- TiCo4Ge3 (I4/mmm): r²SCAN transverse speed of sound in a polycrystal 2.487 km/s, elastic Debye temperature 362.6 K
- Ag$_{8}$Co (I4/mmm, #139): GGA-PBEsol (remark: not the ground state) transverse speed of sound in a polycrystal 1.748 km/s, elastic Debye temperature 232.8 K